Computed values

r2SCAN ΔSCF on r2SCAN+rVV10 geometries run on bare C54-TiSi2(001), Cl atom (bonded to Zr, and to Ti of the surface; Cl-Zr 2.51 Å, Cl-surface Ti 2.45 Å; one of 2 alike) of intact adsorbed ZrCl4, coverage 0.64 per nm² (remark: its lab check passed, but had no case like this; the thin slab distorts; the surface is metastable, as it has a lower form; partly dissociated, with a bond stretched by over 18%) finished: Cl 2p3/2 BE (vs. EF, one-point calibration to experiment) = 199.20 eV
RPBE on r2SCAN+rVV10 geometries run on a shorted capacitor of tetragonal (P4mm) BaTiO3 (001) between RuO2-ended SrRuO3(001) electrodes, 13 cation planes thick, ending in BaO, cubic perovskite SrRuO3 strained to fit the film, abrupt single-domain model (remark: not checked against measurements; sensitive to spin; a band edge may be pinned at the Fermi level) finished: through-thickness electric field in the film (positive along P, negative against it) = -2.2 MV/cm
HSE06 on r2SCAN geometries run on amorphous oxide with a metal composition of In:Ga:Zn = 1:2:1, O atom (bonded to 3 In and 1 Zn; 2.93 Å from the defect) at an O vacancy (charge 0; the missing O was bonded to 3 In and 1 Ga; nearest metals In at 1.3 Å, Ga at 2.0 Å, In at 2.4 Å, In at 2.5 Å and Zn at 3.1 Å) (remark: such values missed their lab check; a learned potential made the glass) finished: ¹⁷O quadrupolar coupling constant C_Q = 2.55 MHz
r2SCAN+rVV10 run on restructured clean β-Ga2O3(010) after a surface uptake of 7.3 HF nm⁻², removal of one surface atom as GaF3(g), 1.37 nm² slab cell (remark: not checked against measurements; a rebuilt layer, which a real surface needn't reach; an upper bound) finished: removal energy at the easiest site found, with any ligands taken from the surface = 4.51 eV
r2SCAN on r2SCAN+rVV10 geometries run on adsorbate-free cubic-phase TaN(100) with structural distortion, reacted AsH3 (split into AsH2 (on Ta) and H (on Ta)), 0.65 nm⁻² coverage (remark: the thin slab distorts; the surface is metastable, as it has a lower form; other products may be lower) finished: Φ_(surface+adsorbate) = 3.59 eV
r2SCAN+rVV10 run on otherwise H-passivated Si(001)-2×1 surface with rebonded SB steps, reaction GeH3SiH3(g) → GeH2SiH3* + H* (dissociative adsorption) at two neighbouring rebonded atoms at a step's foot (bare Si and bare Si), in-plane supercell area 4.73 nm² finished: d(Ge–Si) at the TS (bond formed) = 3.43 Å, d(H–Si) at the TS (bond formed) = 1.69 Å, d(Ge–H) at the TS (bond cleaved) = 1.72 Å, lower bound on ν_imag at the transition state = 34 cm⁻¹
ωB97M-V//ωB97X-D3(BJ) run on reaction SnHI3(g) → SnI3(g) + H(g) (remark: not checked against measurements) finished: D_0 = 2.69 eV
LAK on r2SCAN geometries run on a-In-Zn-O (cation ratio In:Zn = 1:2), Zn atom (bonded to 5 O at 1.95 to 2.30 Å), melt-quench model no. 2, without defects (remark: such values missed their lab check; a learned potential made the glass) finished: ⁶⁷Zn quadrupolar coupling constant C_Q = 16.1 MHz
r2SCAN molecular dynamics run on Si3N4, knocked-on nitrogen atom, β-Si3N4 structure, single trajectory of a PKA given 17.2 eV, initially on a threefold axis and coordinated by 3 Si, 182-atom supercell, T = 0 K, recoil direction [0.03 -0.27 0.24 1], 41° from the direction to a bonded neighbor, impact parameter 0.9 Å with the N atom 2.7 Å ahead finished: residual N vacancy count = 1, residual Si vacancy count = 0.00, final count of defect atoms (interstitials + shifted atoms + antisites) = 3, number of atoms relocated to another lattice site of their own species = 0.00, final PKA displacement = 2.0 Å
r2SCAN+rVV10 run on Mg at the coincidence interface of Cu(111) with two sheets of graphene, substituting on the most compressed Cu site, one solute atom per 0.66 nm², matched at 12:13 surface cells, rotated by 16.1°, graphene strained by -1.5% and -1.5% (remark: not checked against measurements; an idealized interface, with no sites tried inside the graphene) finished: segregation energy relative to a substitutional site in bulk Cu (negative = favorable segregation) = -0.01 eV
r2SCAN meta-GGA run on a-InGaZnO4 (cooling rate 270 K/ps), Ga atom (neighbours O at 1.83, 1.85, 1.85 and 1.86 Å; nearest metal Zn at 3.13 Å; 3.06 Å from the defect) at interstitial H (charge 0; as H on metal; nearest metals Zn at 1.7 Å, In at 2.1 Å, Ga at 2.7 Å, Zn at 2.8 Å and Ga at 3.0 Å) (remark: a learned potential made the glass; the structure isn't a minimum in HSE06; this method's Ga and In couplings were 30 to 70% too small in two measured radicals; the isotropic part lacks core polarization; this form is never the stable one in HSE06) finished: a_iso for ⁶⁹Ga = -26.1 MHz, smallest-magnitude principal value of the ⁶⁹Ga hyperfine tensor = -25.1 MHz, principal ⁶⁹Ga HFCC (middle in magnitude) = -26.5 MHz, ⁶⁹Ga HFC tensor principal value of greatest magnitude = -26.7 MHz
optB88-vdW//rev-vdW-DF2 run on reaction HCOOH* → HCO* + OH* on Ru(0001) precovered with 1.9 (Cp) per nm², slab cell with a surface area of 1.59 nm² (remark: the same calculation in rev-vdW-DF2 missed its lab check on clean surfaces' barriers; a reactant or product has no intact minimum) finished: activation barrier relative to the adsorbed reactant = 0.05 eV
DFT-LDA run on wurtzite Zn0.67Mg0.33O doped with Zr (2.08% of cation sites), charge-compensated by cation vacancies (2.08% of cation sites), 0 GPa, Zn30Mg16ZrO48 quasirandom supercell, single configuration (remark: not checked against measurements) finished: electromechanical coupling coefficient k_t² = 21.0 %
r2SCAN meta-GGA run on zinc-blende GaP in F-43m, Sn on Ga's site finished: Bader charge of the Sn atom in charge state +1 = 1.07 e
transition-state theory on r2SCAN+rVV10 run on bare TiN(100), reaction [C5H7O2]* + Mo(C6H6)2 → [C5H7O2]Mo(C6H6)* + C6H6 at a full inhibitor layer of acetylacetone (enol) (bound by Hacac → C5H7O2* + ½ H2; 3.4 per nm²), less one molecule per cell,, 1.78 nm² cell, gas at 10 Pa (remark: not checked against measurements; a structure isn't fully relaxed; from a constrained structure, not a true saddle; its electronic state is in doubt; the top may be a constrained point on the way into the layer; with estimated vibrations) finished: log10(net TOF / s⁻¹) at 150 °C, without competing reactions = -14.1, log10(net TOF / s⁻¹) at 250 °C, without competing reactions = -11.4, log10(net TOF / s⁻¹) at 350 °C, without competing reactions = -9.5
transition-state theory on HSE06-D3(BJ)//r2SCAN+rVV10 run on amorphous SiO2 with 4.1 OH per nm², reaction [C6H4N3]* + Mo(CO)6 → [C6H4N3]Mo(CO)5* + CO at a full inhibitor layer of benzotriazole (bound by benzotriazole + OH* → C6H4N3* + H2O; 2.1 per nm²), 1.45 nm² cell, gas at 10 Pa (remark: not checked against measurements; an unconfirmed saddle; one patch of a glass that a learned potential made; the slab has a lower form; with estimated vibrations) finished: log10(net TOF / s⁻¹) at 150 °C, without competing reactions = -10.7, log10(net TOF / s⁻¹) at 250 °C, without competing reactions = -8.7, log10(net TOF / s⁻¹) at 350 °C, without competing reactions = -7.3
r2SCAN meta-GGA run on interstitial H in amorphous In-Zn oxide (In:Zn = 1:1), charge +1, as a hydroxyl whose O is bonded to Zn at 2.04 Å, Zn at 2.05 Å, In at 2.24 Å, with the next O 2.49 Å from H (remark: a learned potential made the glass; this method's wavenumbers just missed their lab check) finished: harmonic ν(O-H) = 3652 cm⁻¹, O-H bond length = 0.970 Å, net atomic charge of H from Bader analysis = 0.58 e
r2SCAN-D4/SMD//B3LYP-D4 run on HF-mediated Si–N bond breaking with H3O⁺ participation in the Si(NHSiH3)2(OH)-NHSiH3 cluster model of SiN_x in aqueous media, explicit solvation by 3 extra waters, 1 molar etchant in preassociated form, associative channel (remark: this method missed its lab check) finished: ΔG(separated reactants → product complex) at 25 °C = -57.7 kJ mol⁻¹
PBE0-D3(BJ)/SMD//B3LYP-D4 run on aqueous cleavage of the Si-O bond of Si(OH)2-O in the ring Si(OH)2O(SiH2O)3 (a cluster model of SiO2) by F⁻, 3 added explicit waters, c(etchant) = 1 mol/L, along the associative path (remark: this method missed its lab check) finished: Gibbs free energy barrier at 25 °C (largest rise from the reactants or any preceding minimum) = 60.8 kJ mol⁻¹, per-bond log10 TST rate (rate in s⁻¹) for 1 M etchant at T = 25 °C = 2.1
scalar-relativistic CCSD(T) run on S + Cs system (two neutral atoms in free space), lowest-energy electronic solution found, vs. two non-interacting atoms (remark: not checked against measurements) finished: interaction energy at a separation of 0.9 Å = 247.4 eV, interaction energy at a separation of 1 Å = 170.6 eV, interaction energy at a separation of 1.1 Å = 118.2 eV, interaction energy at a separation of 1.2 Å = 81.22 eV, interaction energy at a separation of 1.3 Å = 54.68 eV, interaction energy at a separation of 1.4 Å = 36.49 eV
RPBE//rev-vdW-DF2 run on the reaction CH3CO* → CH3C* + O* on Mo(111) (remark: not checked against measurements) finished: reaction energy for separately adsorbed reactants and products = -0.96 eV
DD-PBE0 run on vacant O site in amorphous In–Ga–Zn oxide (In:Ga:Zn = 5:1:6), sample #7 (162 atoms), Fermi level at the CBM, relative to ½O2 (remark: a learned potential made the glass; not checked against measurements; the highest saddle's energy is only estimated; corrected for the glass's own relaxation) finished: formation energy of the most stable site plus percolation barrier for migration, charge +2 = 3.31 eV
r2SCAN meta-GGA run on HfSi2 in Cmcm, native hafnium interstitial (remark: not checked against measurements; its lowest form is Hf on Si's site plus Si interstitial) finished: effective E_f of the defect in stoichiometric material at 300 °C = 6.36 eV, binding energy Eb (Hf on Si's site and Si interstitial, energy released on pairing) = 0.60 eV
PBEsol on r2SCAN geometries run on InAs in F-43m, intrinsic-type stacking fault on the (111) plane, short supercell (remark: the same calculation in r2SCAN missed its lab check on alloys) finished: fault energy per unit area = 30.9 mJ/m²
r2SCAN + Landauer transport run on O interstitial at the (101)[010] symmetric tilt GB of θ-CuAl2, number of solute atoms per unit GB area = 4.34 nm⁻² (remark: this method missed its lab check on pure metals' clean boundaries; a lower structure of the clean boundary exists) finished: excess specific resistance relative to the clean boundary = 0.333 fΩ m², specific resistance = 1.00 fΩ m², R̄ = 49.5 %, Landauer conductance per unit area = 0.4935 ×10¹⁵ S/m²
LAK ΔSCF on r2SCAN geometries run on a-In-Ga-O (cation ratio In:Ga = 3:1), In atom (neighbours O at 2.12, 2.12, 2.13 and 2.18 Å; H at 1.80 Å; nearest metal Ga at 3.12 Å; 1.8 Å from the defect) at interstitial H (charge -1; as H on metal; nearest metals In at 1.8 Å, In at 2.0 Å, Ga at 2.8 Å, In at 3.0 Å and Ga at 3.1 Å) (remark: not checked against measurements; a learned potential made the glass; usually not the lowest form at this charge; without the cell's charged background, about 0.2 eV higher per unit of positive charge) finished: In 3d XPS binding energy shift vs. the mean over In atoms in the defect-free film = -0.22 eV
r2SCAN meta-GGA run on amorphous oxide with a metal composition of In:Ga:Zn = 10:1:1, Zn atom (bonded to 4 O and 1 H; to 5 O without the defect; 1.87 Å from the defect) at an O vacancy holding one H (charge -1; as H on metal; the missing O was bonded to 3 In and 1 Zn; nearest metals In at 1.7 Å, In at 2.0 Å, In at 2.3 Å, In at 3.5 Å and In at 3.9 Å) (remark: such values missed their lab check; a learned potential made the glass; it may ionize in a larger cell; metals trap two of the electrons, and in HSE06 such forms are almost never as stable as charge +1) finished: ⁶⁷Zn quadrupolar coupling constant C_Q = 12.3 MHz, ηQ = 0.69
RPBE//rev-vdW-DF2 run on the reaction Ni(iPr-amd)2* → Ni(CH3CH(CH3)NC(CH2)NCH(CH3)CH3)(iPr-amd)* + H* on Ni/Si-terminated NiSi(111), iPr-amd: N,N'-diisopropylacetamidinate (remark: this method puts whole depositions too far uphill) finished: reaction energy for separately adsorbed reactants and products = -0.93 eV
r2SCAN + defect scattering theory run on Nb in Im-3m, nitrogen interstitial finished: residual resistivity per atomic percent in the dilute limit = 4.82 μΩ cm per at.%
DLPNO-CCSD(T)/CBS//B3LYP-D4 plus ωB97M-V/SMD solvation run on OH⁻ attack on GeH(SiH3)F–H (molecular model of SiGe) in water with rupture of the Ge–H bond, 3 added explicit waters, c(etchant) = 1 mol/L, along the associative path (remark: this method missed its lab check; the change with temperature is unreliable; ωB97M-V's barriers for Ge and SiGe are far above those from measured etch rates) finished: per-bond log10 TST rate (rate in s⁻¹) for 1 M etchant at T = 80 °C = -3.0
LAK ΔSCF on r2SCAN geometries run on a-In-Zn-O (cation ratio In:Zn = 2:1), Zn atom (neighbours O at 1.92, 1.99 and 2.07 Å; H at 1.61 Å; nearest metal Zn at 2.74 Å; 1.61 Å from the defect) at interstitial H (charge -1; as H on metal; nearest metals Zn at 1.6 Å, Zn at 1.7 Å, In at 3.0 Å, Zn at 3.3 Å and In at 3.4 Å) (remark: not checked against measurements; a learned potential made the glass; usually not the lowest form at this charge; without the cell's charged background, about 0.2 eV higher per unit of positive charge) finished: Zn 2p XPS binding energy shift vs. the mean over Zn atoms in the defect-free film = 0.04 eV
HSE06 hybrid DFT run on a Si dangling bond (backed by three N) with B in place of the Si near the interface of SiO2 on Si3N4, 6.8 Å into the amorphous Si3N4 from interface 1 (remark: one site in one model; not checked against measurements) finished: passivation reaction energy (negative if exothermic) exchanging atoms with α-rhombohedral B and Si (Fermi level at mid-gap of amorphous Si3N4) = -0.72 eV